[r2SCAN+rVV10] HgBN in Pma2: net magnetization = 0.00 Bohr magnetons per atom
[r2SCAN+rVV10] hexagonal Sb2Se3 in P6_3mc, #186: net magnetization = 0.00 Bohr magnetons per atom
[r²SCAN] Nb4AlGeC2 in P-6m2: net magnetization = 0.00 Bohr magnetons per atom
[r2SCAN+rVV10] triclinic Tl2Mo2O7 in P-1, #2: net magnetization = 0.00 Bohr magnetons per atom
[r2SCAN+rVV10] rhombohedral NiPtTe2 in R3m, #160: net magnetization = 0.00 Bohr magnetons per atom
[HSE] 2H-LiNbS2 in P63/mmc: net magnetization = 0.00 Bohr magnetons per atom
[r2SCAN+rVV10] monoclinic CsGeICl2 in Cm, #8: net magnetization = 0.00 Bohr magnetons per atom
[r2SCAN+rVV10] orthorhombic Na3AlAs2 in Ibam, #72: net magnetization = 0.00 Bohr magnetons per atom
[r2SCAN+rVV10] hexagonal CsAuTe in P-6m2, #187: net magnetization = 0.00 Bohr magnetons per atom
[r²SCAN] cubic LuRu in Pm-3m, #221: net magnetization = 0.00 Bohr magnetons per atom
[r2SCAN+rVV10] monoclinic PbO in P2_1/m, #11: net magnetization = 0.00 Bohr magnetons per atom
[HSE] monoclinic PtGeAs in P2_1/c, #14: net magnetization = 0.00 Bohr magnetons per atom
[r²SCAN] orthorhombic GaAl in Cmcm, #63: net magnetization = 0.00 Bohr magnetons per atom
[r²SCAN] tetragonal BaCu2Sb2 in P4/nmm, #129: net magnetization = 0.00 Bohr magnetons per atom
[GGA-PBEsol] cristobalite-type BAsO4 in I-4: net magnetization = 0.00 Bohr magnetons per atom
[optB86b-vdW] SrAg4Bi2 in R-3m: net magnetization = 0.00 Bohr magnetons per atom
[r²SCAN] NaLuHg2O4 in P2/m: net magnetization = 0.00 Bohr magnetons per atom
[r²SCAN] trigonal SrMgAsH in P3m1, #156: net magnetization = 0.00 Bohr magnetons per atom
[r2SCAN+rVV10] rhombohedral LiLaTe2 in R-3m, #166: net magnetization = 0.00 Bohr magnetons per atom
[r2SCAN+rVV10] monoclinic CsTl3(TeO3)2 in P2_1, #4: net magnetization = 0.00 Bohr magnetons per atom
[r2SCAN+rVV10] orthorhombic SbF3 in Ama2, #40: net magnetization = 0.00 Bohr magnetons per atom
[r²SCAN] monoclinic AuCrGeS4 in P2/m, #10: net magnetization = 0.00 Bohr magnetons per atom
[r²SCAN] orthorhombic Sc3FeC4 in Immm, #71: net magnetization = 0.06 Bohr magnetons per atom
[r²SCAN] tetragonal Mg2Pd9Pb in I4mm, #107: net magnetization = 0.00 Bohr magnetons per atom